{"compound": "aqueous conversion of [Te(H2PO4)(OH)3] (seesaw, singlet, ligand bound by 1 phosphoryl O, protonated at phosphoryl O ×2) to [Te(H2PO4)(OH)3(H2O)2] (octahedral, singlet, ligand bound by 1 phosphoryl O, protonated at phosphoryl O ×2)", "system": "balanced by liquid water; ligand, in any protonation state: phosphate", "method": "LC-ωPBE-D3(BJ)/SMD//B3LYP-D4 with no outer waters", "remark": "not checked against measurements", "standard Gibbs energy change at 25 °C [kJ/mol]": 23.6}
{"compound": "aqueous conversion of [Ni(C5H7O2)2(H2O)2] (octahedral, triplet, ligand bound by 4 carbonyl O) to [Ni(C5H7O2)2(H2O)] (square pyramidal, triplet, ligand bound by 4 carbonyl O)", "system": "balanced by liquid water; ligand, in any protonation state: acetylacetonate", "method": "PBE0-D3(BJ)/SMD//B3LYP-D4 with no outer waters", "remark": "not checked against measurements", "standard Gibbs energy change at 25 °C [kJ/mol]": 9.3}
{"compound": "aqueous conversion of [Co(C3H4N2)(H2O)5]³⁺ (octahedral, singlet, ligand bound by 1 ring N, protonated at ring N) to [Co(C3H4N2)(H2O)5]³⁺ (octahedral, quintet, ligand bound by 1 ring N, protonated at ring N)", "system": "ligand, in any protonation state: imidazole", "method": "PBE0-D3(BJ)/SMD//B3LYP-D4 with no outer waters", "remark": "not checked against measurements; a species may have a lower form", "standard Gibbs energy change at 25 °C [kJ/mol]": -27.3}
{"compound": "aqueous conversion of [Zr(C4H3O6)(OH)2(H2O)2]⁻ (distorted pentagonal bipyramidal, singlet, ligand bound by 1 alcohol O, 1 alcohol OH and 1 carboxyl O, protonated at coordinated alcohol O) to [Zr(C4H4O6)(OH)3(H2O)2]⁻ (octahedral, singlet, ligand bound by 1 carboxyl O, protonated at alcohol O ×2)", "system": "balanced by liquid water; ligand, in any protonation state: L-tartrate", "method": "LC-ωPBE-D3(BJ)/SMD//B3LYP-D4 with no outer waters", "remark": "not checked against measurements", "standard Gibbs energy change at 25 °C [kJ/mol]": 4.7}
{"compound": "aqueous conversion of [Ba(H2PO4)(H2O)7]⁺ (dodecahedral, singlet, ligand bound by 1 phosphoryl O, protonated at phosphoryl O ×2) to [Ba(H2PO4)(H2O)6]⁺ (square antiprismatic, singlet, ligand bound by 1 phosphoryl O and 1 phosphoryl OH, protonated at coordinated phosphoryl O and phosphoryl O)", "system": "balanced by liquid water; ligand, in any protonation state: phosphate", "method": "ωB97M-V/SMD//B3LYP-D4 with 12 explicit outer waters and a learned potential's vibrations", "remark": "not checked against measurements; unsure by about 10 kJ/mol", "standard Gibbs energy change at 25 °C [kJ/mol]": 5.0}
{"compound": "aqueous conversion of [WOCl(OH)3(H2O)]⁻ (distorted octahedral, doublet) to [WOCl(OH)3]⁻ (trigonal bipyramidal, doublet)", "system": "water in the balanced reaction taken as liquid", "method": "LC-ωPBE-D3(BJ)/SMD//B3LYP-D4 with no outer waters", "remark": "not checked against measurements", "standard Gibbs energy change at 25 °C [kJ/mol]": -10.6}
{"compound": "aqueous conversion of [Bi(SO4)2(H2O)6]⁻ (distorted dodecahedral, singlet, ligand bound by 2 sulfuryl O) to [Bi(SO4)2(H2O)4]⁻ (pentagonal bipyramidal, singlet, ligand bound by 3 sulfuryl O)", "system": "balanced by liquid water; ligand, in any protonation state: sulfate", "method": "ωB97M-V/SMD//B3LYP-D4 with no outer waters", "remark": "not checked against measurements", "standard Gibbs energy change at 25 °C [kJ/mol]": -0.4}
{"compound": "the aqueous conversion of [Co(C3H4N2)2(H2O)4]³⁺ (octahedral, singlet, ligand bound by 2 ring N, protonated at ring N ×2) to [Co(C3H4N2)2(H2O)4]³⁺ (octahedral, quintet, ligand bound by 2 ring N, protonated at ring N ×2)", "system": "ligand, in any protonation state: imidazole", "method": "ωB97M-V/SMD//B3LYP-D4 with no outer waters", "remark": "not checked against measurements", "standard Gibbs energy change at 25 °C [kJ/mol]": 43.3}
{"compound": "aqueous conversion of [Bi(C6H5O2)(H2O)6]²⁺ (distorted pentagonal bipyramidal, singlet, ligand bound by 1 phenolic O, protonated at phenolic O) to [Bi(C6H5O2)(H2O)4]²⁺ (pentagonal pyramidal, singlet, ligand bound by 1 phenolic O and 1 phenolic OH, protonated at coordinated phenolic O)", "system": "balanced by liquid water; ligand, in any protonation state: catecholate", "method": "LC-ωPBE-D3(BJ)/SMD//B3LYP-D4 with no outer waters", "remark": "not checked against measurements", "standard Gibbs energy change at 25 °C [kJ/mol]": -20.1}
{"compound": "aqueous conversion of [Hf(C4H4O5)(H2O)5]²⁺ (dodecahedral, singlet, ligand bound by 1 alcohol O and 2 carboxyl O, protonated at carboxyl O) to [Hf(C4H4O5)(H2O)6]²⁺ (dodecahedral, singlet, ligand bound by 1 alcohol O and 1 carboxyl O, protonated at carboxyl O)", "system": "balanced by liquid water; ligand, in any protonation state: L-malate", "method": "ωB97M-V/SMD//B3LYP-D4 with no outer waters", "remark": "not checked against measurements", "standard Gibbs energy change at 25 °C [kJ/mol]": 5.8}
{"compound": "aqueous conversion of [Ce(C2O4)(OH)(H2O)5]⁺ (square antiprismatic, singlet, ligand bound by 2 carboxyl O) to [Ce(C2O4)(OH)(H2O)4]⁺ (pentagonal bipyramidal, singlet, ligand bound by 2 carboxyl O)", "system": "balanced by liquid water; ligand, in any protonation state: oxalate", "method": "PBE0-D3(BJ)/SMD//B3LYP-D4 with no outer waters", "remark": "not checked against measurements", "standard Gibbs energy change at 25 °C [kJ/mol]": -9.9}
{"compound": "the aqueous conversion of [Bi(C2HO4)(H2O)6]²⁺ (dodecahedral, singlet, ligand bound by 2 carboxyl O, protonated at carboxyl O) to [Bi(C2HO4)(H2O)5]²⁺ (pentagonal bipyramidal, singlet, ligand bound by 2 carboxyl O, protonated at carboxyl O)", "system": "balanced by liquid water; ligand, in any protonation state: oxalate", "method": "r2SCAN-D4/SMD//B3LYP-D4 with no outer waters", "remark": "not checked against measurements", "standard Gibbs energy change at 25 °C [kJ/mol]": 9.1}
{"compound": "aqueous conversion of [Cu(C5HF6O2)(H2O)4]⁺ (octahedral, doublet, ligand bound by 2 carbonyl O) to [Cu(C5HF6O2)(H2O)2]⁺ (square planar, doublet, ligand bound by 2 carbonyl O)", "system": "balanced by liquid water; ligand, in any protonation state: hexafluoroacetylacetonate", "method": "ωB97M-V/SMD//B3LYP-D4 with no outer waters", "remark": "not checked against measurements", "standard Gibbs energy change at 25 °C [kJ/mol]": 16.7}
{"compound": "aqueous conversion of [ReO3(C2HO4)(H2O)2] (distorted octahedral, singlet, ligand bound by 1 carboxyl O, protonated at carboxyl O) to [ReO2(C2O4)(OH)(H2O)] (octahedral, singlet, ligand bound by 2 carboxyl O)", "system": "balanced by liquid water; ligand, in any protonation state: oxalate", "method": "ωB97M-V/SMD//B3LYP-D4 with no outer waters", "remark": "not checked against measurements", "standard Gibbs energy change at 25 °C [kJ/mol]": 3.0}
{"compound": "aqueous conversion of [Fe(NO3)(OH)(H2O)4] (octahedral, quintet, ligand bound by 1 O) to [Fe(NO3)(OH)(H2O)3] (octahedral, quintet, ligand bound by 2 O)", "system": "balanced by liquid water; ligand, in any protonation state: nitrate", "method": "LC-ωPBE-D3(BJ)/SMD//B3LYP-D4 with no outer waters", "remark": "not checked against measurements", "standard Gibbs energy change at 25 °C [kJ/mol]": -14.5}
{"compound": "aqueous conversion of [Ti(C10H14N2O8)(H2O)2]²⁺ (dodecahedral, singlet, ligand bound by 2 amine N and 4 carboxyl O, protonated at carboxyl O ×2) to [Ti(C10H14N2O8)(H2O)]²⁺ (pentagonal bipyramidal, singlet, ligand bound by 2 amine N and 4 carboxyl O, protonated at carboxyl O ×2)", "system": "balanced by liquid water; ligand, in any protonation state: ethylenediaminetetraacetate", "method": "ωB97M-V/SMD//B3LYP-D4 with no outer waters", "remark": "not checked against measurements", "standard Gibbs energy change at 25 °C [kJ/mol]": -7.9}
{"compound": "the aqueous conversion of [Mg(C6H5O2)(H2O)4]⁺ (octahedral, singlet, ligand bound by 1 phenolic O and 1 phenolic OH, protonated at coordinated phenolic O) to [Mg(C6H5O2)(H2O)3]⁺ (trigonal bipyramidal, singlet, ligand bound by 1 phenolic O and 1 phenolic OH, protonated at coordinated phenolic O)", "system": "balanced by liquid water; ligand, in any protonation state: catecholate", "method": "LC-ωPBE-D3(BJ)/SMD//B3LYP-D4 with no outer waters", "remark": "not checked against measurements", "standard Gibbs energy change at 25 °C [kJ/mol]": 11.7}
{"compound": "aqueous conversion of [Ge(C7H5O3)(OH)3(H2O)] (trigonal bipyramidal, singlet, ligand bound by 1 carboxyl O, protonated at phenolic O) to [Ge(C7H5O3)(OH)3] (tetrahedral, singlet, ligand bound by 1 carboxyl O, protonated at phenolic O)", "system": "balanced by liquid water; ligand, in any protonation state: salicylate", "method": "ωB97M-V/SMD//B3LYP-D4 with 12 explicit outer waters and a learned potential's vibrations", "remark": "not checked against measurements; unsure by about 10 kJ/mol", "standard Gibbs energy change at 25 °C [kJ/mol]": 8.0}
{"compound": "the aqueous conversion of [Ni(C3H4N2)2(OH)(H2O)3]⁺ (octahedral, triplet, ligand bound by 2 ring N, protonated at ring N ×2) to [Ni(C3H4N2)2(OH)(H2O)]⁺ (square planar, singlet, ligand bound by 2 ring N, protonated at ring N ×2)", "system": "balanced by liquid water; ligand, in any protonation state: pyrazole", "method": "r2SCAN-D4/SMD//B3LYP-D4 with no outer waters", "remark": "not checked against measurements", "standard Gibbs energy change at 25 °C [kJ/mol]": 58.4}
{"compound": "aqueous conversion of [Mg(C2H5O7P2)(H2O)4]⁻ (octahedral, singlet, ligand bound by 2 phosphoryl O, protonated at alcohol O and phosphoryl O) to [Mg(C2H5O7P2)(H2O)3]⁻ (square pyramidal, singlet, ligand bound by 2 phosphoryl O, protonated at alcohol O and phosphoryl O)", "system": "balanced by liquid water; ligand, in any protonation state: 1-hydroxyethane-1,1-diphosphonate", "method": "PBE0-D3(BJ)/SMD//B3LYP-D4 with no outer waters", "remark": "not checked against measurements", "standard Gibbs energy change at 25 °C [kJ/mol]": 14.8}